r2SCAN+rVV10 run on pristine CoSi2(111) slab with Si-Co-Si trilayer termination after O adsorption at 16.4 per nm², 1.10 nm² surface cell (remark: a rebuilt layer, which a real surface needn't reach; the slab may be too thin) finished: average Bader charge before modification on lifted surface Si bonded to 4 added O = 0.46 e, average Bader atomic charge after the modification, for lifted surface Si bonded to 4 of the added O = 3.34 e
r2SCAN+rVV10 run on Br-covered GaAs(110) at a coverage of 8.9 Br atoms/nm², starting from the clean surface, 1.35 nm² surface cell (remark: a rebuilt layer, which a real surface needn't reach) finished: mean net atomic charge (Bader) before modification, surface Ga that gains 1 added Br neighbours = 0.72 e, average Bader charge on surface Ga atoms with 1 added Br, after surface modification = 0.82 e, average initial length of the Ga–As back bonds left unbroken by the modification, for surface Ga atoms that bond to 1 added Br = 2.454 Å, d_bb(Ga–As), mean over intact back bonds, after modification, surface Ga bonded to 1 added Br = 2.434 Å
r2SCAN+rVV10 run on initially clean Rh(111) after adsorption of 5.4 Cl atoms per nm², 0.75 nm² surface cell (remark: r2SCAN+rVV10's magnetism here may be an artefact) finished: mean net atomic charge (Bader) before modification, surface Rh that gains 1 added Cl neighbours = -0.05 e, average Bader charge on surface Rh atoms with 1 added Cl, after surface modification = 0.11 e, pre-modification average Rh–Rh back-bond distance (bonds that remain unbroken) at surface Rh sites that bind 1 added Cl = 2.668 Å, average backbond length to Rh after the modification for surface Rh bound to 1 of the added Cl (intact backbonds only) = 2.668 Å
r2SCAN+rVV10 run on β-Si3N4(0001) bearing 6.0 OH and 6.0 NH per nm², following the adsorption of 2.7 HCl per nm², 1.50 nm² surface cell (remark: a rebuilt layer, which a real surface needn't reach; the starting surface has a lower form) finished: average Bader charge before modification on lifted surface N bonded to 3 added H = -2.01 e, average Bader atomic charge after the modification, for lifted surface N bonded to 3 of the added H = -1.13 e
r2SCAN+rVV10 run on initially bare tetragonal SrTiO3(001), SrO-ended, after replacing 0.8 O per nm² by S, 1.21 nm² surface cell finished: mean net atomic charge (Bader) before modification, surface Sr that gains 1 added S neighbours = 1.61 e, average Bader charge on surface Sr atoms with 1 added S, after surface modification = 1.60 e, average initial length of the Sr–O back bonds left unbroken by the modification, for surface Sr atoms that bond to 1 added S = 2.671 Å, d_bb(Sr–O), mean over intact back bonds, after modification, surface Sr bonded to 1 added S = 2.703 Å
r2SCAN+rVV10 run on initially bare amorphous Al2O3 slab with 5.4 O/nm² removed and 2 F added in place of each, 1.11 nm² surface cell (remark: a rebuilt layer, which a real surface needn't reach; one patch of a glass that a learned potential made; the slab may be too thin) finished: mean net atomic charge (Bader) before modification, surface Al that gains 1 added F neighbours = 2.58 e, average Bader charge on surface Al atoms with 1 added F, after surface modification = 2.60 e, average initial length of the Al–O back bonds left unbroken by the modification, for surface Al atoms that bond to 1 added F = 1.831 Å, d_bb(Al–O), mean over intact back bonds, after modification, surface Al bonded to 1 added F = 1.813 Å
r2SCAN+rVV10 run on O-covered RuAl(110) at a coverage of 12.0 O atoms/nm², starting from the clean surface, 1.00 nm² surface cell (remark: a rebuilt layer, which a real surface needn't reach; r2SCAN+rVV10's magnetism here may be an artefact) finished: mean net atomic charge (Bader) before modification, surface Al that gains 1 added O neighbours = 1.72 e, average Bader charge on surface Al atoms with 1 added O, after surface modification = 1.89 e
r2SCAN+rVV10 run on 4H-polytype SiC(000-1) with a single H on each top C atom, after it has adsorbed 24.4 O per nm², 0.98 nm² surface cell (remark: a rebuilt layer, which a real surface needn't reach; on the hexagonally stacked one of this polytype's two terraces) finished: average Bader charge before modification on lifted surface C bonded to 1 added O = -2.19 e, average Bader atomic charge after the modification, for lifted surface C bonded to 1 of the added O = 0.82 e
r2SCAN+rVV10 run on initially clean Ag(111) after adsorption of 6.9 Br atoms per nm², 0.86 nm² surface cell (remark: a rebuilt layer, which a real surface needn't reach) finished: mean net atomic charge (Bader) before modification, surface Ag that gains 2 added Br neighbours = -0.02 e, average Bader charge on surface Ag atoms with 2 added Br, after surface modification = 0.20 e, pre-modification average Ag–Ag back-bond distance (bonds that remain unbroken) at surface Ag sites that bind 2 added Br = 2.881 Å, average backbond length to Ag after the modification for surface Ag bound to 2 of the added Br (intact backbonds only) = 2.884 Å
r2SCAN+rVV10 run on initially clean Ir(100) after adsorption of 3.4 I atoms per nm², 1.18 nm² surface cell finished: mean net atomic charge (Bader) before modification, surface Ir that gains 1 added I neighbours = -0.06 e, average Bader charge on surface Ir atoms with 1 added I, after surface modification = -0.06 e, pre-modification average Ir–Ir back-bond distance (bonds that remain unbroken) at surface Ir sites that bind 1 added I = 2.673 Å, average backbond length to Ir after the modification for surface Ir bound to 1 of the added I (intact backbonds only) = 2.683 Å
r2SCAN+rVV10 run on Si0.5Ge0.5(100) p(2×2) buckled-dimer surface with 9.8 Br atoms nm⁻² adsorbed on the initially clean surface, 1.23 nm² surface cell (remark: a rebuilt layer, which a real surface needn't reach; one random arrangement of the alloy) finished: average Bader charge before modification on lifted surface Si bonded to 2 added Br = 0.03 e, average Bader atomic charge after the modification, for lifted surface Si bonded to 2 of the added Br = 1.39 e
r2SCAN+rVV10 run on O-covered InP(110) at a coverage of 16.3 O atoms/nm², starting from the clean surface, 1.47 nm² surface cell (remark: a rebuilt layer, which a real surface needn't reach) finished: average Bader charge before modification on lifted surface P bonded to 4 added O = -0.82 e, average Bader atomic charge after the modification, for lifted surface P bonded to 4 of the added O = 3.88 e
r2SCAN+rVV10 run on otherwise bare NiSi(010) slab (Pnma, with b the smallest lattice parameter) carrying 7.1 O adatoms per nm², 1.13 nm² surface cell (remark: a rebuilt layer, which a real surface needn't reach; the starting surface has a lower form) finished: mean net atomic charge (Bader) before modification, surface Si that gains 1 added O neighbours = 0.28 e, average Bader charge on surface Si atoms with 1 added O, after surface modification = 1.27 e, pre-modification mean length of intact back-bonds to Ni and Si at surface Si sites that receive 1 added O = 2.354 Å, mean bond length of the unbroken Si–Ni and Si–Si backbonds after surface modification (surface Si bound to 1 of the added O atoms) = 2.334 Å
r2SCAN+rVV10 run on germanium (100) surface, initially bare with p(2×2) buckled dimers, with 1.6 × 10¹⁴ S atoms/cm² adsorbed, 1.28 nm² surface cell (remark: a rebuilt layer, which a real surface needn't reach) finished: average Bader charge before modification on lifted surface Ge bonded to 1 added S = 0.03 e, average Bader atomic charge after the modification, for lifted surface Ge bonded to 1 of the added S = 0.60 e
r2SCAN+rVV10 run on OH-bearing a-InGaZnO4 + 5.2 HCl(ads)/nm² in a rearranged geometry, 1.16 nm² surface cell (remark: a rebuilt layer, which a real surface needn't reach; one patch of a glass that a learned potential made) finished: average Bader charge before modification on lifted surface Zn bonded to 1 added Cl = 1.34 e, average Bader atomic charge after the modification, for lifted surface Zn bonded to 1 of the added Cl = 1.32 e, average pre-modification Zn–O bond distance over the unbroken backbonds of lifted surface Zn coordinated to 1 added Cl = 1.937 Å, final mean length of the Zn–O back bonds that survive modification, for surface Zn lifted and bonded to 1 added Cl = 1.896 Å
r2SCAN+rVV10 run on diamond(100)-(2×1), with one H on each dimer atom, after replacing 11.9 H per nm² by Br, 1.01 nm² surface cell (remark: a rebuilt layer, which a real surface needn't reach) finished: average Bader charge before modification on lifted surface C bonded to 1 added Br = 0.01 e, average Bader atomic charge after the modification, for lifted surface C bonded to 1 of the added Br = -0.05 e, average length of the intact C–C back bonds before surface modification, for a lifted surface C that binds 1 added Br = 1.538 Å, C–C distance following modification, averaged over the intact back bonds of a lifted surface C carrying 1 added Br = 1.420 Å